First-principles data

r2SCAN meta-GGA gives Y2V4Si3C3 [C2/c] a plasma frequency of 2.41 eV, a rms Fermi velocity of 2.24 ×10⁵ m/s, a resistivity times mean free path of 20.2 ×10⁻¹⁶ Ω m², a lowest plasma frequency of 1.71 eV, a highest plasma frequency of 2.73 eV and a resistivity times mean free path along best axis of 16.2 ×10⁻¹⁶ Ω m².
r2SCAN meta-GGA gives BaIrGa4 [Pmma] a plasma frequency of 3.68 eV, a rms Fermi velocity of 5.79 ×10⁵ m/s, a resistivity times mean free path of 22.2 ×10⁻¹⁶ Ω m², a lowest plasma frequency of 2.93 eV, a highest plasma frequency of 4.30 eV and a resistivity times mean free path along best axis of 17.1 ×10⁻¹⁶ Ω m².
r2SCAN meta-GGA predicts that TiCuIn2 [P4/mmm] has a plasma frequency of 3.63 eV, a rms Fermi velocity of 4.76 ×10⁵ m/s, a resistivity times mean free path of 19.9 ×10⁻¹⁶ Ω m², a lowest plasma frequency of 3.30 eV, a highest plasma frequency of 4.20 eV and a resistivity times mean free path along best axis of 15.0 ×10⁻¹⁶ Ω m².
r2SCAN meta-GGA predicts that SrAu3Be [P4/nmm] has a plasma frequency of 5.48 eV, a rms Fermi velocity of 8.57 ×10⁵ m/s, a resistivity times mean free path of 15.0 ×10⁻¹⁶ Ω m², a lowest plasma frequency of 4.84 eV, a highest plasma frequency of 5.78 eV and a resistivity times mean free path along best axis of 13.7 ×10⁻¹⁶ Ω m².
r2SCAN meta-GGA predicts that HfZrTa4 [F-43m] has a plasma frequency of 4.17 eV, a rms Fermi velocity of 2.67 ×10⁵ m/s, a resistivity times mean free path of 8.43 ×10⁻¹⁶ Ω m² and a spin polarisation of current of -6 %.
r2SCAN meta-GGA gives Sc4RhCu3 [Pmmm] a plasma frequency of 4.91 eV, a rms Fermi velocity of 4.78 ×10⁵ m/s, a resistivity times mean free path of 10.4 ×10⁻¹⁶ Ω m², a lowest plasma frequency of 4.85 eV, a highest plasma frequency of 4.99 eV and a resistivity times mean free path along best axis of 10.2 ×10⁻¹⁶ Ω m².
r2SCAN meta-GGA gives MgMo2Ir3 [P4/mmm] a plasma frequency of 6.32 eV, a rms Fermi velocity of 6.15 ×10⁵ m/s, a resistivity times mean free path of 8.15 ×10⁻¹⁶ Ω m², a lowest plasma frequency of 5.42 eV, a highest plasma frequency of 6.73 eV and a resistivity times mean free path along best axis of 7.41 ×10⁻¹⁶ Ω m².
r2SCAN meta-GGA predicts that CaPtGe2 [Cmcm] has a plasma frequency of 4.87 eV, a rms Fermi velocity of 7.01 ×10⁵ m/s, a resistivity times mean free path of 15.3 ×10⁻¹⁶ Ω m², a lowest plasma frequency of 3.12 eV, a highest plasma frequency of 5.82 eV and a resistivity times mean free path along best axis of 10.5 ×10⁻¹⁶ Ω m².
r2SCAN meta-GGA gives NiCrN2 [I-42d] a plasma frequency of 2.79 eV, a rms Fermi velocity of 3.25 ×10⁵ m/s, a resistivity times mean free path of 22.2 ×10⁻¹⁶ Ω m², a lowest plasma frequency of 2.73 eV, a highest plasma frequency of 2.92 eV and a resistivity times mean free path along best axis of 20.6 ×10⁻¹⁶ Ω m².
r2SCAN meta-GGA predicts that Ag2ZrIn [P4mm] has a plasma frequency of 4.86 eV, a rms Fermi velocity of 5.58 ×10⁵ m/s, a resistivity times mean free path of 12.5 ×10⁻¹⁶ Ω m², a lowest plasma frequency of 4.80 eV, a highest plasma frequency of 4.98 eV and a resistivity times mean free path along best axis of 12.2 ×10⁻¹⁶ Ω m².
r2SCAN meta-GGA predicts that CaFe6Al6 [Immm] has a plasma frequency of 3.36 eV, a rms Fermi velocity of 3.67 ×10⁵ m/s, a resistivity times mean free path of 18.7 ×10⁻¹⁶ Ω m², a lowest plasma frequency of 2.47 eV, a highest plasma frequency of 4.60 eV and a resistivity times mean free path along best axis of 10.9 ×10⁻¹⁶ Ω m².
r2SCAN meta-GGA predicts that Cu5AuGe2 [I4/mmm] has a plasma frequency of 7.70 eV, a rms Fermi velocity of 9.91 ×10⁵ m/s, a resistivity times mean free path of 8.36 ×10⁻¹⁶ Ω m², a lowest plasma frequency of 7.59 eV, a highest plasma frequency of 7.75 eV and a resistivity times mean free path along best axis of 8.33 ×10⁻¹⁶ Ω m².
r2SCAN meta-GGA predicts that Ni9In2Sb [P4/mmm] has a plasma frequency of 2.10 eV, a rms Fermi velocity of 1.96 ×10⁵ m/s, a resistivity times mean free path of 25.9 ×10⁻¹⁶ Ω m², a lowest plasma frequency of 1.46 eV, a highest plasma frequency of 2.35 eV and a resistivity times mean free path along best axis of 19.7 ×10⁻¹⁶ Ω m².
r2SCAN meta-GGA predicts that MoCr2Ga [Ama2] has a plasma frequency of 2.91 eV, a rms Fermi velocity of 3.10 ×10⁵ m/s, a resistivity times mean free path of 19.0 ×10⁻¹⁶ Ω m², a lowest plasma frequency of 2.83 eV, a highest plasma frequency of 2.98 eV and a resistivity times mean free path along best axis of 18.0 ×10⁻¹⁶ Ω m².
r2SCAN meta-GGA predicts that Sr2AgAu6Ge [C2/m] has a plasma frequency of 3.76 eV, a rms Fermi velocity of 6.49 ×10⁵ m/s, a resistivity times mean free path of 23.9 ×10⁻¹⁶ Ω m², a lowest plasma frequency of 2.71 eV, a highest plasma frequency of 4.46 eV and a resistivity times mean free path along best axis of 17.4 ×10⁻¹⁶ Ω m².
r2SCAN meta-GGA gives Mg4Pt2InGa [P-6m2] a plasma frequency of 5.41 eV, a rms Fermi velocity of 8.40 ×10⁵ m/s, a resistivity times mean free path of 15.0 ×10⁻¹⁶ Ω m², a lowest plasma frequency of 3.57 eV, a highest plasma frequency of 6.12 eV and a resistivity times mean free path along best axis of 12.4 ×10⁻¹⁶ Ω m².